Simulation summary

1. triclinic Ca6Pd3RhO12 (space group P-1): r²SCAN (remark: the magnetic order is undecided) maximum magnetic moment on an individual atom 0.47 Bohr magnetons, net magnetization 0.04 T, FM stabilisation energy against the most favourable competing order 0.0 meV per magnetic atom
2. orthorhombic K2NiP2 (space group Cmcm): r2SCAN+rVV10 bulk elastic modulus 30 GPa
3. (110) triclinic SbNOF6 surface (space group P1): r2SCAN+rVV10 surface energy γ 0.20 J/m^2
4. monoclinic Nd2MgTiO6 (space group P21/c): HSE06 (remark: 4f levels left out) theoretical Eg^dir 5.13 eV
5. orthorhombic Pd2Te (space group Pnma): r²SCAN net magnetic moment μ 0.00 μ_B/atom
6. tetragonal TlBiS4 (space group P4/nbm), temperature: 900, bands: hse06, carriers: electrons, doping: 19: phonons at Γ and the response to a field (r2SCAN+rVV10) relative permittivity εr (static, AMSET input) 51.2, effective polar optical phonon energy ħω_po 20 meV
7. trigonal Tb2PBr2 (space group P-3m1): r²SCAN E_form -2.04 eV atom⁻¹
8. cubic Lu3GaN (space group Pm-3m), spin-orbit: if heavy: the bands' velocities (r2SCAN, with PBEsol's spin-orbit correction) Drude plasma energy at the r2SCAN level, with any correction for the spin-orbit interaction 3.48 eV
9. NaWO2N (space group C2/c), gap: G0W0: the Bethe-Salpeter equation (on r2SCAN's bands, from G0W0's gap) theoretical lowest dipole-allowed excitonic transition energy (using the G_0W_0 gap) 3.54 eV
10. (100) tetragonal KLiZnSbP surface (space group P4/nmm): r2SCAN+rVV10 electron work function 3.21 eV
11. (112) scheelite-type CaMoO4 surface (space group I41/a): r²SCAN surface energy γ 0.63 J/m^2
12. SrHfZr2N4 (space group R-3m): r²SCAN net magnetic moment μ 0.00 μ_B/atom
13. orthorhombic MnGe3O8 (space group Cmmm), temperature: 300, mass of: Mn, mass: 28.0: Boltzmann equation in r2SCAN, with Mn's mass set to 28 (remark: without scattering by spins) b-axis lattice thermal conductivity at 300 K (BTE, r2SCAN) with the atomic mass of one element changed 30.74 W/m·K, r²SCAN Boltzmann transport lattice thermal conductivity κ_lat along c at 300 K with an artificial mass for one element 44.13 W/m·K
14. CsCl-type RhAl, spin-orbit: if heavy: phonons alone in r2SCAN, at 300 K phonon-limited electrical resistivity at 300 K (r2SCAN, including any spin-orbit correction) 4.19 micro-ohm cm, electron λ_mfp (300 K, r2SCAN, any SOC correction applied) 59.0 nm
15. orthorhombic Sr2Bi2O5 (space group Pnma): HSE06 theoretical electronic band gap 3.26 eV
16. (001) orthorhombic KPbAs surface (space group Pnma): r2SCAN+rVV10 surface energy γ 0.26 J/m^2